We ran DD-r²SCAN on substitutional carbon on the oxygen site neighboring substitutional fluorine on the oxygen site in baddeleyite-type HfO2 (most favourable atomic arrangement for each defect charge) (remark: the pair may not be bound; not checked against measurements) and found that its trap level Et − Ev (2+/4+) is 2.96 eV, its d(ET − EV)/dp, +4/+2 level is 10 meV/GPa and its d(EC − ET)/dp, +4/+2 level is -2 meV/GPa.
We ran DD-RSH-CAM on substitutional copper on the aluminum site in AlIn3As4 in P-43m (chemically ordered alloy) (remark: spin-orbit coupling matters here, and is left out; may be too deep; less sure for a partly filled d or f shell; a charge may not be stable; this method missed its lab check) and found that its trap level Et − Ev (2-/-) is 1.06 eV and its trap depth Ec − Et (2-/-) is 0.09 eV.
When substitutional iridium on the zirconium site in monoclinic ZrO2 in P2_1/c is calculated with r²SCAN with HSE06 band edges (remark: spin-orbit coupling matters here, and is left out; less sure for a partly filled d or f shell; the carriers may be the host's own; a charge may not be stable; the host's gap may be too narrow), the trap level Et − Ev (2+/3+) is 0.45 eV and the trap depth Ec − Et (2+/3+) is 4.76 eV.
We ran G0W0 from r²SCAN + r²SCAN relaxation energies on substitutional sodium on the carbon site in 4H-SiC in P6_3mc (at the 2b Wyckoff position with 4 Si nearest neighbours, average distance 1.88 Å) (remark: an unsure finite-size correction; the host's gap may be too narrow; not converged with the cell's size; not checked against measurements) and found that its trap level Et − Ev (2+/3+) is 1.19 eV.
When substitutional silicon on the nitrogen site in wurtzite GaN in P6_3mc (most favourable atomic arrangement for each defect charge) is calculated with DFT-HSE06 (remark: not checked against measurements), the trap level Et − Ev (-/0) is 1.81 eV, the d(ET − EV)/dp, 0/-1 level is 8 meV/GPa and the d(EC − ET)/dp, 0/-1 level is 30 meV/GPa. When GaN (P63mc) is measured, the defect level above the valence band is 224 meV (for Si, acceptor on N site, low concentration).
When the arsenic interstitial in TiZrPb2O6 in R3m is calculated with G0W0 from r²SCAN + r²SCAN relaxation energies (remark: a lower state may be missing; an unsure finite-size correction; the host's gap is unsure; not converged with the cell's size; not checked against measurements), the trap level Et − Ev (3+/5+) is 1.81 eV.
We ran dielectric-dependent range-separated hybrid r²SCAN on S-for-Se substitution in a freestanding 1T-phase ZrSe2 monolayer (remark: the defect holds the carrier little better than the perfect sheet does; such values missed their lab check) and found that its trap level Et − Ev (0/2+) is -0.26 eV, its trap depth Ec − Et (0/2+) is 2.08 eV and its absolute (+2/0) transition level (vacuum level = 0) is -6.75 eV.
We ran DFT-HSE06 on a vacancy of O in hexagonal La2O3 in P-3m1 (on the O site with 6 La neighbours at a mean 2.73 Å, net spin 0 μB at charge 0 and 1 μB at charge -1) (remark: one charge is never the lowest (negative U); the host itself traps this carrier about as well) and found that its trap level Et − Ev (-/0) is 5.05 eV and its trap depth Ec − Et (-/0) is 0.19 eV.
When W/2H-WSe2 (adatom on a free-standing monolayer, εxx = εyy = +2%) is calculated with dielectric-dependent range-separated hybrid r²SCAN (remark: the same atoms are lower as another defect; such values missed their lab check), the trap level Et − Ev (2-/-) is 2.36 eV, the trap depth Ec − Et (2-/-) is -0.07 eV and the absolute (-1/-2) transition level (vacuum level = 0) is -3.49 eV.
When an extra Cu atom in hydrogenated amorphous silicon nitride (SiN:H) with 20% H (mean over cells' lowest sites) is calculated with r²SCAN+rVV10 on r²SCAN geometries (remark: not checked against measurements; the glass is a bond-switching model; the guest binds to a flaw of the glass in some cells), the trap level Et − Ev (-/+) is 2.19 eV.
We ran DD-RSH-CAM on the argon interstitial in rhombohedral TiBaO3 in R3m (remark: the carriers may be the host's own; a lower state may be missing; the guest may have taken a host atom's site; this method missed its lab check) and found that its trap level Et − Ev (2+/3+) is 1.50 eV, its trap depth Ec − Et (2+/3+) is 3.81 eV, its trap level Et − Ev (0/2+) is 3.19 eV and its trap depth Ec − Et (0/2+) is 2.11 eV.
When the boron interstitial in sinoite (Si2ON2) is calculated with G0W0 from r²SCAN + r²SCAN relaxation energies (remark: a lower state may be missing; an unsure finite-size correction; the host's gap may be too narrow; not converged with the cell's size; not checked against measurements), the trap level Et − Ev (2+/3+) is 1.90 eV.
We ran DD-r²SCAN on substitutional copper on the hafnium site in ZrHfO4 in Pc (spin magnetic moments of 2 and 1 μB in charge states -1 and -2, respectively) and found that its trap level Et − Ev (2-/-) is 1.84 eV and its trap depth Ec − Et (2-/-) is 4.49 eV.
We ran DFT-HSE06 on substitutional barium on the titanium site in rutile TiO2 (remark: the host's gap is unsure) and found that its trap level Et − Ev (2-/0) is 1.36 eV and its trap depth Ec − Et (2-/0) is 2.05 eV.
When substitutional rhenium on the gallium site in ZnGaInO4 in P2/m (cation-ordered cell, minimum-energy defect configuration for every charge state) is calculated with DFT-r2SCAN (remark: one charge would lose its carrier to a band; not checked against measurements), the trap level Et − Ev (3+/4+) is -0.19 eV, the d(ET − EV)/dp, +4/+3 level is -43 meV/GPa and the d(EC − ET)/dp, +4/+3 level is 63 meV/GPa.
When an interstitial Ru atom in hydrogenated amorphous carbon (a-C:H) containing 36 at.% H (cell average, taking the minimum-energy configuration from each cell) is calculated with r²SCAN+rVV10 on r²SCAN geometries (remark: not checked against measurements; the glass is a bond-switching model; inside a band), the trap level Et − Ev (+/2+) is -1.06 eV.